## cubic PtSn₂(111) on top of cubic C(111)
r2SCAN+rVV10 results
shortest film–substrate distance: 2.16 angstrom

## TiNBr/GaTe van der Waals heterostructure
HSE06 with r2SCAN's spin-orbit shift results
remark: unreliable, as it has next to no gap
computed energy gap of GaTe: 2.105 eV
computed energy gap of TiNBr: 1.597 eV

## tetragonal BiOCl(001) on top of cubic NbRuSb(100)
r2SCAN+rVV10 results
work of separation per unit area: 0.67 J m⁻²
shortest film–substrate distance: 2.42 angstrom
interface dipole: 0.68 eV

## cubic Ta(100) on top of cubic SrTe(100)
r2SCAN+rVV10 results
remark: this method failed a lab check: work of separation
work of separation per unit area: 1.19 J m⁻²

## cubic ZrRh₃(110) on top of tetragonal Pt₂Si(112)
r2SCAN+rVV10 results
work of separation per unit area: 4.45 J m⁻²
shortest film–substrate distance: 2.33 angstrom
work function of ZrRh₃ minus that of Pt₂Si: -0.78 eV

## Mo(110)/ZrO₂(210) (polar orthorhombic hafnia type)
r2SCAN+rVV10 results
interface spacing: 1.89 angstrom

## orthorhombic ScAlN₂(100) [wurtzite (11-20)]/orthorhombic Sr₃As₄(010) interface
r2SCAN+rVV10 with HSE06 band edges results
VBO (ScAlN₂ − Sr₃As₄): -2.24 eV
CBO (ScAlN₂ − Sr₃As₄): 0.84 eV

## H as an interstitial at the interface of C54-TiSi2(010) on Si(001), 1.35×10¹⁴ per cm²
r2SCAN results
remark: the contact is strongly strained; an idealized interface; this method failed its lab check
energy change on moving from the main interface site to an interstitial site in the bulk of silicon: 1.66 eV
energy at an interstitial site in the interface with respect to the main interfacial site: 0.00 eV
ΔE(X_Si, layer 2 of C54-TiSi₂), referenced to the main interface site: 0.16 eV
energy of the impurity on an interstitial site within the C54-phase TiSi₂ interior, measured from the main interface site: 0.39 eV

## film of cubic YIr₂(110) on monoclinic SrBi₂O₄(100)
r2SCAN+rVV10 with HSE06 band edges results
remark: this method failed a lab check: a barrier's change between two metals on one substrate
Φ_Bn: 0.51 eV
Φ_Bp: 3.03 eV

## PtBi on Si(111)
r2SCAN with HSE06 band edges results
remark: this method failed its lab check
Φ_Bn: 0.61 eV
Φ_Bp: 0.50 eV

## amorphous SiO2/largely crystalline HfO2 with an oxide layer of 75% Ga and 25% Ba
r2SCAN results
remark: a learned potential made the glass
V_t shift: -0.390 V
thickness increment Δt: 2.320 angstrom
formation energy E_f per cation (crystalline oxide reference): -0.302 eV

## a-Ta₀.₇Si₀.₃O₁.₄₃N₀.₆₁ gate dielectric on InAlAs₂
r2SCAN results
remark: a learned potential made the glass; this method failed its lab check
dielectric film density: 6.401 g/cm³
electronic dielectric constant of the gate insulator: 4.304

## amorphous Zr0.8Si0.2O2 on InP
dielectric-dependent PBE0 results
remark: a learned potential made the glass; this method failed its lab check
computed gate dielectric bandgap: 6.100 eV

## orthorhombic CrB₄(001) on top of trigonal PtSe₂(0001)
r2SCAN+rVV10 results
work of separation per unit area: 1.13 J m⁻²
shortest film–substrate distance: 2.11 angstrom
work function of CrB₄ minus that of PtSe₂: -0.25 eV

## tetragonal Ba₂ZrO₄(001) on top of cubic C(100)
r2SCAN+rVV10 results
shortest film–substrate distance: 3.01 angstrom

## TiN/H-terminated diamond(100) stack
r2SCAN with HSE06 band edges results
remark: this method failed its lab check
Φ_Bn: 4.33 eV
Φ_Bp: 0.96 eV

## a-HfO₂ with a crystalline NbZrC₂ metal gate
r2SCAN results
remark: a learned potential made the glass
separated-electrode WF: 3.311 eV
unrelaxed W_sep: 1.782 J m⁻²

## orthorhombic KAs(001) on top of tetragonal MgSb₂O₆(100)
r2SCAN+rVV10 results
work of separation per unit area: 0.89 J m⁻²
shortest film–substrate distance: 2.47 angstrom
interface dipole: -4.01 eV

## YS/ZnO(0001) stack
r2SCAN results
interface energy: -3.81 J m⁻²

## Fm-3m Cu(110) on F-43m InAs(110)
r2SCAN+rVV10 results
remark: this method failed a lab check: work of separation
work of separation per unit area: 1.93 J m⁻²

## Mo0.5W0.5Te2 on WS2
r2SCAN+rVV10 results
binding energy E_b: 17.53 meV Å⁻²
interlayer separation: 3.678 angstrom
interface dipole: -0.052 eV

## PbHfO3/SrSnO3 on PrScO3(001)
a dielectric-dependent hybrid + SOC results
remark: this method failed a lab check: barrier for electrons
CBO (SrSnO₃ − PbHfO₃): -0.508 eV

## film of cubic Li(100) on cubic Na₂Se(111)
r2SCAN+rVV10 with HSE06 band edges results
remark: this method failed a lab check: a barrier's change between two metals on one substrate
Φ_Bn: 0.08 eV
Φ_Bp: 2.87 eV

## YGa₂/CdTe(110) stack
r2SCAN results
interface energy: 0.33 J m⁻²